{"formula": "gallium arsenide (GaAs)", "case": "Zr incorporated on the Ga sublattice (ZrGa), charge 0, spin 1/2, about D2 symmetry, nucleus: Ga with 4 As at 2.44 to 2.46 Å, 4.05 Å from the atom with the most spin, mean of 4 alike", "xc": "PBEsol on HSE06 geometries", "Voronoi atomic spin population ρ [electrons]": 0.013}
{"formula": "4H-SiC", "sg": "P63mc", "case": "Ir on Si's site, 4H polytype, charge 0, spin 1/2, on the hexagonal site of Si, about Cs symmetry, nucleus: Si with 4 C at 1.88 to 1.90 Å, 3.1 Å from the atom with the most spin, mean of 2 alike", "xc": "DD-PBE0 on HSE06 geometries", "Voronoi atomic spin population ρ [electrons]": 0.007}
{"formula": "ferroelectric orthorhombic hafnium oxide", "case": "Mg incorporated on the Hf sublattice paired with Si incorporated on the Hf sublattice (MgHf–SiHf), charge -3, spin 1/2, about C1 symmetry, nucleus: O with 1 Si at 1.68 Å and 2 Hf at 2.17 to 2.21 Å, 1.68 Å from the atom with the most spin", "xc": "r2SCAN on HSE06 geometries", "remark": "the electron may be partly the host's own", "Voronoi atomic spin population ρ [electrons]": 0.066}
{"formula": "indium phosphide (InP)", "case": "N incorporated on the P sublattice paired with O incorporated on the P sublattice (NP–OP), charge 0, spin 1/2, about Cs symmetry, nucleus: P with 4 In at 2.55 to 2.63 Å, 2.63 Å from the atom with the most spin, mean of 2 alike", "xc": "PBEsol on HSE06 geometries", "Voronoi atomic spin population ρ [electrons]": 0.063}
{"formula": "HZO (HfZrO4)", "sg": "Pc, #7", "case": "N incorporated on the O sublattice paired with W incorporated on the Hf sublattice (NO–WHf), polar orthorhombic phase, Hf and Zr in alternate (001) planes, charge -1, spin 1, on the O site with 2 Hf and 2 Zr at a mean 2.19 Å, about C1 symmetry, nucleus: Zr with 7 O at 2.04 to 2.25 Å, 3.44 Å from the atom with the most spin", "xc": "DD-PBE0 on HSE06 geometries", "Voronoi atomic spin population ρ [electrons]": 0.005}
{"formula": "sinoite (disilicon dinitride oxide)", "case": "Co incorporated on the Si sublattice (CoSi), charge -2, spin 3/2, about C1 symmetry, nucleus: Si with 1 O at 1.64 Å and 3 N at 1.65 to 1.75 Å, 3.16 Å from the atom with the most spin", "xc": "r2SCAN on HSE06 geometries", "Voronoi atomic spin population ρ [electrons]": 0.007}
{"formula": "zinc-blende SiGe", "case": "Ta incorporated on the Si sublattice (TaSi), an ordered alloy, charge -1, spin 1, about Td symmetry, nucleus: Ge with 3 Si at 2.39 Å and 1 Ta at 2.52 Å, 2.52 Å from the atom with the most spin, mean of 4 alike", "xc": "DFT-HSE06", "Voronoi atomic spin population ρ [electrons]": 0.045, "PAW-sphere s spin population of the atom [electrons]": -0.008, "PAW-sphere p spin population of the atom [electrons]": -0.021, "d-orbital spin population in the atom's PAW sphere [electrons]": 0.015}
{"formula": "gallium nitride (GaN)", "case": "K incorporated on the Ga sublattice (KGa), charge 0, spin 1, about Cs symmetry, nucleus: K with 5 N at 2.35 to 3.05 Å, part of the defect, 2.35 Å from the atom with the most spin", "xc": "r2SCAN on HSE06 geometries", "Voronoi atomic spin population ρ [electrons]": 0.078}
{"formula": "beta-silicon nitride", "case": "Ag incorporated on the Si sublattice (AgSi), charge 0, spin 3/2, about Cs symmetry, nucleus: Si with 4 N at 1.72 to 1.73 Å, 1.73 Å from the atom with the most spin, the lower in axial coupling's size of 2 such", "xc": "DFT-HSE06", "Voronoi atomic spin population ρ [electrons]": 0.003, "PAW-sphere s spin population of the atom [electrons]": -0.003, "PAW-sphere p spin population of the atom [electrons]": -0.005, "d-orbital spin population in the atom's PAW sphere [electrons]": 0.006}
{"formula": "zircon (ZrSiO4)", "case": "Al incorporated on the Si sublattice paired with an interstitial H atom (Al(Si)–H(i)), charge +1, spin 1/2, about C1 symmetry, nucleus: Si with 4 O at 1.62 to 1.63 Å, 3.44 Å from the atom with the most spin", "xc": "DD-PBE0 on HSE06 geometries", "Voronoi atomic spin population ρ [electrons]": -0.001}
{"formula": "silicon (Si)", "case": "substitutional Te atom paired with an interstitial F atom (Te(Si)–F(i)), charge 0, spin 1/2, about C3v symmetry, nucleus: Si with 1 F at 1.72 Å, 3 Si at 2.36 Å and 1 Te at 2.90 Å, 4.5 Å from the atom with the most spin", "xc": "PBEsol on HSE06 geometries", "remark": "the cell is far too small for this state; sensitive to the k-mesh", "Voronoi atomic spin population ρ [electrons]": 0.006}
{"formula": "tetragonal hafnium silicate (HfSiO4)", "sg": "I41/amd, #141", "case": "B incorporated on the Si sublattice paired with N incorporated on the O sublattice (BSi–NO), charge +3, spin 1/2, about C1 symmetry, nucleus: Hf with 8 O at 2.06 to 2.59 Å, 3.37 Å from the atom with the most spin", "xc": "DD-PBE0 on HSE06 geometries", "Voronoi atomic spin population ρ [electrons]": 0.012}
{"formula": "tetragonal SrTiO3", "sg": "I4/mcm", "case": "Ag on Ti's site, charge -1, spin 1, about C1 symmetry, nucleus: Ti with 6 O at 1.84 to 2.06 Å, 3.9 Å from the atom with the most spin, mean of 3 alike", "xc": "PBEsol on HSE06 geometries", "remark": "some of the distortion may be the host's own", "Voronoi atomic spin population ρ [electrons]": 0.024}
{"formula": "rutile tin dioxide", "sg": "P42/mnm, #136", "case": "In incorporated on the Sn sublattice paired with In incorporated on the Sn sublattice (InSn–InSn), charge -1, spin 1/2, about Cs symmetry, nucleus: Sn with 6 O at 2.03 to 2.07 Å, 4.68 Å from the atom with the most spin", "xc": "r2SCAN on HSE06 geometries", "Voronoi atomic spin population ρ [electrons]": -0.001}
{"formula": "A-lanthanum oxide", "case": "Al incorporated on the La sublattice paired with an O vacancy defect (AlLa–VO), charge -2, spin 1, on the O site with 4 La at a mean 2.39 Å, about C1 symmetry, nucleus: La with 7 O at 2.31 to 2.75 Å, 8.73 Å from the atom with the most spin", "xc": "PBEsol on HSE06 geometries", "remark": "the ground state is unsure; probably depends on the cell's size", "Voronoi atomic spin population ρ [electrons]": 0.012}
{"formula": "aluminum nitride (AlN)", "case": "Hf incorporated on the Al sublattice paired with O incorporated on the N sublattice (HfAl–ON), charge -1, spin 1/2, about Cs symmetry, nucleus: Hf with 1 O at 2.08 Å and 4 N at 2.09 to 2.84 Å, part of the defect and with the most spin", "xc": "r2SCAN on HSE06 geometries", "Voronoi atomic spin population ρ [electrons]": 0.402}
{"formula": "beta-Ga2O3", "sg": "C2/m", "case": "F on O's site next to Li on Ga's site, charge +2, spin 3/2, on the Ga site with 4 O at a mean 1.84 Å and the O site with 4 Ga at a mean 2.01 Å, about Cs symmetry, nucleus: F with 1 Li at 1.79 Å and 1 Ga at 2.10 Å, part of the defect, 3.24 Å from the atom with the most spin", "xc": "PBEsol on HSE06 geometries", "remark": "the ground state is unsure", "Voronoi atomic spin population ρ [electrons]": 0.000}
{"formula": "cubic diamond (carbon)", "case": "substitutional B atom paired with a substitutional O atom (BC–OC), charge 0, spin 1/2, about Cs symmetry, nucleus: C with 4 C at 1.53 to 1.55 Å, 2.32 Å from the atom with the most spin, mean of 2 alike", "xc": "r2SCAN on HSE06 geometries", "Voronoi atomic spin population ρ [electrons]": 0.040}
{"formula": "quartz (silica)", "sg": "P3221, #154", "case": "C incorporated on the O sublattice paired with an interstitial Na atom (C(O)–Na(i)), charge 0, spin 1/2, about C1 symmetry, nucleus: Si with 3 O at 1.61 to 1.64 Å and 1 C at 1.82 Å, 1.82 Å from the atom with the most spin", "xc": "PBEsol on HSE06 geometries", "Voronoi atomic spin population ρ [electrons]": 0.018}
{"formula": "diamond-cubic Ge", "sg": "Fd-3m", "case": "W on Ge's site, at the measured lattice, charge -1, spin 1/2, about D2d symmetry, nucleus: Ge with 4 Ge at 2.45 Å, 4.01 Å from the atom with the most spin, mean of 4 alike", "xc": "PBEsol on HSE06 geometries", "Voronoi atomic spin population ρ [electrons]": 0.021}
{"formula": "gallium phosphide (GaP)", "case": "Te incorporated on the P sublattice paired with a P vacancy defect (TeP–VP), charge +1, spin 1/2, about C1 symmetry, nucleus: P with 4 Ga at 2.35 to 2.38 Å, 2.38 Å from the atom with the most spin", "xc": "PBEsol on HSE06 geometries", "remark": "this charge is never the stable one", "Voronoi atomic spin population ρ [electrons]": 0.049}
{"formula": "monoclinic zirconia", "case": "Nb incorporated on the Zr sublattice paired with an O vacancy defect (NbZr–VO), charge 0, spin 1/2, on the O site with 4 Zr at a mean 2.21 Å, about C1 symmetry, nucleus: Zr with 6 O at 2.07 to 2.22 Å, 3.39 Å from the atom with the most spin", "xc": "r2SCAN on HSE06 geometries", "Voronoi atomic spin population ρ [electrons]": -0.002}
{"formula": "sapphire (alumina)", "case": "Mg incorporated on the Al sublattice paired with Zn incorporated on the Al sublattice (MgAl–ZnAl), charge -1, spin 1/2, about C1 symmetry, nucleus: Mg with 6 O at 1.93 to 2.09 Å, part of the defect, 1.98 Å from the atom with the most spin", "xc": "DFT-HSE06", "remark": "HSE06, which gave the structure, may spread the hole too far", "Voronoi atomic spin population ρ [electrons]": -0.001, "PAW-sphere s spin population of the atom [electrons]": -0.001}
{"formula": "h-boron nitride", "case": "Al incorporated on the B sublattice paired with Si incorporated on the B sublattice (AlB–SiB), at the measured lattice, charge 0, spin 1/2, about C1 symmetry, nucleus: Si with 3 N at 1.68 to 1.71 Å, part of the defect and with the most spin", "xc": "DD-PBE0 on HSE06 geometries", "Voronoi atomic spin population ρ [electrons]": 0.586}